DFT results

compound & symmetry & system & method & remark & surface energy per unit area [J m-2] \\
\hline
hexagonal ordered Ta₀.₅Nb₁.₅CN(11-20) surface & P-6m2, No. 187 & 4.5 Å thick film & PET-OMat-S (machine-learned potential) & - & 2.62 \\
monoclinic TaPt₂Se₃Te₃(010) surface & Cm, No. 8 & 7.7 Å thick film & HSE06 & doubtful: it includes the strain energy of another functional's geometry & 0.44 \\
orthorhombic Ti-Ta-In compound Ti₆TaIn₅(010) surface & Cmmm, No. 65 & 6.6 Å thick film & vdW-DF2 & doubtful: it includes the strain energy of another functional's geometry & 0.89 \\
tetragonal calcium rhodium silicide (CaRhSi) & P4/nmm, No. 129 & (100)-oriented surface, 8.2 Å thick film & HSE06 & doubtful: it includes the strain energy of another functional's geometry & 1.20 \\
Mo2CSi & P-6m2 & (11-20) surface, 4.4 Å film & HSE06 & doubtful: it includes the strain energy of another functional's geometry & 2.65 \\
Sc5CN4 & I4/m & (001) surface, 9.0 Å film & PET-OMAD-S (machine-learned potential) & - & 1.39 \\
tetragonal Ti-Co-Bi compound Ti₄CoBi₂(101) surface & I4/mcm, No. 140 & 6.5 Å thick film & HSEsol & doubtful: it includes the strain energy of another functional's geometry & 1.74 \\
monoclinic potassium cadmium tin sulfide (K₂CdSnS₄) & C2, No. 5 & (100)-oriented surface, 17.7 Å thick film & MACE-MPA-0 (machine-learned potential) & - & 0.23 \\
monoclinic Pd-Ag-Zn compound Pd₃AgZn(001) surface & C2/m, No. 12 & 21.1 Å thick film & HSE06 & doubtful: it includes the strain energy of another functional's geometry & 1.23 \\
trigonal Nb-W-Mo compound Nb₂W₄Mo₃(0001) surface & P-3m1, No. 164 & 8.2 Å thick film & r²SCAN & - & 3.21 \\
tetragonal Nb-Mn compound Nb₈Mn(100) surface & I4/mmm, No. 139 & 14.5 Å thick film & PBEsol & - & 2.59 \\
monoclinic V-Mo compound V₂Mo₅(100) surface & C2/m, No. 12 & 9.6 Å thick film & HSE06 & doubtful: it includes the strain energy of another functional's geometry & 3.58 \\
hexagonal Zr-Cu-Sn compound ZrCuSn(11-20) surface & P-6m2, No. 187 & 8.8 Å thick film & vdW-DF2 & doubtful: it includes the strain energy of another functional's geometry & 1.05 \\
orthorhombic Cu-Sn compound CuSn₂(001) surface & Pnma, No. 62 & 5.9 Å thick film & r2SCAN+SOC & - & 0.35 \\
orthorhombic Nb-W-Mo compound NbWMo₂(100) surface & Immm, No. 71 & 11.1 Å thick film & r²SCAN & - & 3.66 \\
SrIrZn2 & P63/mmc & (10-10) surface, 7.4 Å film & SevenNet-l3i5 (machine-learned potential) & - & 0.75 \\
cubic cesium chromium fluoride (Cs₂CrF₆) & Fm-3m, No. 225 & (110)-oriented surface, 12.6 Å thick film & r2SCAN+rVV10 & doubtful: it includes the strain energy of another functional's geometry & 0.10 \\
tetragonal Mg-Hf-Ir compound MgHf₂Ir₃(110) surface & P4/mmm, No. 123 & 8.9 Å thick film & r2SCAN+SOC & doubtful: it includes the strain energy of another functional's geometry & 1.96 \\
trigonal titanium lead oxide (Ti₆Pb₂O) & P-3m1, No. 164 & (10-10)-oriented surface, 10.3 Å thick film & r2SCAN+rVV10 & - & 1.56 \\
orthorhombic Sr₃AsBi(100) surface & Pmmn, No. 59 & 4.8 Å thick film & r2SCAN+SOC & doubtful: it includes the strain energy of another functional's geometry & 0.64 \\
In2AlSb3 & Pmmn & (100) surface, 10.0 Å film & PBEsol & - & 0.42 \\
WHg2TlF6 & Immm & (001) surface, 9.7 Å film & r²SCAN & - & 0.08 \\
trigonal Ni-Ag-Al compound Ni₂AgAl₃(11-20) surface & P3m1, No. 156 & 5.6 Å thick film & HSE06 & doubtful: it includes the strain energy of another functional's geometry & 1.37 \\
rhombohedral magnesium lead sulfide (MgPb₃S₄) & R-3m, No. 166 & (10-10)-oriented surface, 5.8 Å thick film & PET-OMAD-S (machine-learned potential) & - & 0.51 \\